Formula & Symmetry & System & Functional & Remark & Result & experiment \\
\hline
AlGa$_3$N$_2$P$_2$ & #156 & - & DFT-LDA & - & DOS at the Fermi level 0.108 states/eV per atom & - \\
KCs$_3$BrICl$_2$ & #123 & - & PET-OMat-S (machine-learned potential) & - & ΔE$_f$ -1.9 eV/atom & - \\
ReMoO$_6$ & #123 & +2% uniaxial strain along [100] & DFT (r2SCAN) & - & density of states N(E) averaged over approximately E$_F$ ± 0.2 eV 0.159 states/eV per atom; total energy per atom referenced to zero strain 9.805 meV atom⁻¹; σ (uniaxial, tension positive) 11.36 GPa & - \\
Sr$_2$HfTiO$_6$ & #38 & - & DFT (PBEsol) & - & ΔE$_f$ -3.4 eV/atom & - \\
SnSi$_9$ & #119 & -0.5% uniaxial strain along [001] & DFT (PBE) & - & computed VBM–CBM gap 0.2 eV & - \\
GeSe & - & sheet & hybrid DFT (HSE06) & doubtful & E$_{vac}$ − E$_{VBM}$ 6.1 eV & - \\
wurtzite AlSb & #186 & - & rev-vdW-DF2 & - & elastic stiffness coefficient c$_{13}$ 24.36 GPa; elastic stiffness coefficient c$_{33}$ 107.4 GPa; elastic stiffness coefficient c$_{44}$ 22.22 GPa; Poisson's ratio (Voigt–Reuss–Hill average) 0.270; Vickers hardness (empirical model) 4.181 GPa; v$_L$ (polycrystal) 4.612 km/s & AlSb (F-43m): Poisson's ratio = 0.26 (polycrystal, 298 K), Knoop hardness = 4 GPa, longitudinal speed of sound = 4.85 km/s (298 K) \\
Ga$_2$SeS & #156 & -3% biaxial strain in the (0001) plane & PBE+D3(BJ) & - & length of lattice vector a 3.582 Å; cell length c 31.89 Å; density 4.693 g/cm^3; ⟨d$_{NN}$⟩ 2.391 Å; min. S–1NN distance 2.348 Å; first-shell S bond distance (max.) 2.350 Å & - \\
Al$_2$ZrO$_5$ & #63 & +3% biaxial strain in the (001) plane & optB86b-vdW & - & computed VBM–CBM gap 4.6 eV & - \\
Zn$_2$Ta$_2$O$_7$ & #12 & - & PW91 & doubtful: it includes the strain energy of another functional's geometry & ΔE$_f$ -2.3 eV/atom & - \\
WS$_2$ & #164 & - & PBE+D3(BJ) & - & density of states N(E) averaged over approximately E$_F$ ± 0.2 eV 0.361 states/eV per atom; avg. Fermi velocity v$_F$ 4.601 10⁵ m/s; energy difference ΔE with respect to the trigonal prismatic 2H phase 289.7 meV atom⁻¹ & - \\
Ga$_3$AlP$_4$ & #25 & - & HSE06@PBE & - & computed minimum vertical band gap 2.281 eV & - \\
rutile SnO$_2$ & - & +2% biaxial strain in the (001) plane & rigid-ion Morse (force field) & without LO-TO splitting & ω$_{max}$(Γ) 812 cm⁻¹ & unstrained SnO2 (rutile, P42/mnm): highest zone-centre phonon = 776 cm⁻¹ (single crystal, B2g, Raman) \\
V2Se5 & I4/mmm & - & LAK & - & density of states N(E) averaged over approximately E$_F$ ± 0.2 eV 0.677 states/eV per atom & - \\
PtCuAl & F-43m & - & DFT (PBE) & - & density of states N(E) averaged over approximately E$_F$ ± 0.2 eV 0.424 states/eV per atom; avg. Fermi velocity v$_F$ 8.759 10⁵ m/s & - \\
NaLaHf$_2$O$_6$ & #123 & - & SevenNet-0 (machine-learned potential) & - & VRH shear modulus G 79.40 GPa; isotropic Young's modulus in the Voigt–Reuss–Hill (VRH) scheme 206.2 GPa; elastic stiffness coefficient c$_{11}$ 310.1 GPa; elastic stiffness coefficient c$_{12}$ 75.20 GPa; elastic stiffness coefficient c$_{13}$ 109.0 GPa; elastic stiffness coefficient c$_{33}$ 335.7 GPa & - \\
TlBiMo$_2$O$_6$ & #25 & +1.5% biaxial strain in the (100) plane & r2SCAN+rVV10 & - & density of states N(E) averaged over approximately E$_F$ ± 0.2 eV 0.271 states/eV per atom; mean biaxial stress (tension positive) 4.898 GPa & - \\
Rb4Au7Sn2 & R-3m & +1.5% uniaxial strain along [0001], other dimensions held & r2SCAN+D3(BJ) & - & density of states N(E) averaged over approximately E$_F$ ± 0.4 eV 0.246 states/eV per atom & - \\
PbHgS$_2$ & #156 & on the lattice of PbHgSe2 & hybrid DFT (HSE06) & - & computed minimum vertical band gap 1.282 eV & - \\
GdInN$_2$ & #166 & - & PET-OMat-S (machine-learned potential) & - & cell volume per atom 14 A^3/atom & - \\
GaB3As2Sb2 & P3m1 & at 8 GPa & DFT (PBEsol) & - & volume strain ε$_V$ -6.823 % & - \\
L12 LuAl$_3$ & #221 & on the lattice of LuGa3 & PET-OMAD-S (machine-learned potential) & - & VRH shear modulus G 56.79 GPa; isotropic Young's modulus in the Voigt–Reuss–Hill (VRH) scheme 136.1 GPa; elastic stiffness coefficient c$_{11}$ 137.1 GPa; elastic stiffness coefficient c$_{12}$ 44.26 GPa; elastic stiffness coefficient c$_{44}$ 64.97 GPa; Poisson's ratio (Voigt–Reuss–Hill average) 0.198 & - \\
PtCo$_3$GeS$_2$ & #166 & - & LDA (VWN) & - & density of states N(E) averaged over approximately E$_F$ ± 0.2 eV 1.091 states/eV per atom; DOS spin polarization near E$_F$ 1.54 %; maximum site-projected spin moment 0.530 Bohr magnetons & - \\
TaNbSe5 & I4mm & - & DFT (PBEsol) & - & ΔE$_f$ -0.2 eV/atom & - \\
Ag$_5$Cl$_4$Br & #12 & - & vdW-DF-cx & - & effective mass of electrons 0.25 m0 & - \\
rutile FeF$_2$ & #136 & +3.38% shear strain between [110] and [001] & DFT (PBE) & - & lowest Γ-point phonon frequency excluding acoustic modes (imaginary reported as negative) 81.42 cm⁻¹ & - \\
rutile VO$_2$ & #136 & +2% uniaxial strain along [100], other dimensions held & DFT-LDA & - & density of states N(E) averaged over approximately E$_F$ ± 0.2 eV 0.681 states/eV per atom; DOS spin polarization near E$_F$ 46.09 %; maximum site-projected spin moment 0.841 Bohr magnetons & - \\
TaVN$_2$ & #187 & at 3 GPa & DFT (PBEsol) & - & computed VBM–CBM gap 0.0 eV & - \\
4H-SiC & - & +3% biaxial strain in the (0001) plane, other dimensions held & PET-OMAD-S+D3(BJ) (machine-learned potential) & - & total energy per atom referenced to zero strain 32.32 meV atom⁻¹; mean biaxial stress (tension positive) 15.93 GPa & - \\
TiTaNb$_5$N$_7$ & #107 & - & DFT (PBEsol) & - & density of states N(E) averaged over approximately E$_F$ ± 0.4 eV 0.445 states/eV per atom & - \\
NbWMo$_2$Ge$_8$ & #47 & +1% uniaxial strain along [100] & DFT (PBEsol) & - & length of lattice vector a 3.344 Å; lattice parameter b 6.608 Å; cell length c 8.247 Å; density 9.564 g/cm^3; ⟨d$_{NN}$⟩ 2.688 Å; min. Mo–1NN distance 2.695 Å & - \\
open-framework Si (Si24) & #63 & at 4 GPa & HSE06@PBE & - & computed VBM–CBM gap 1.0 eV & Si (Si24, orthorhombic, Cmcm) at ambient pressure: band gap = 1.3 eV (direct, approximate value) \\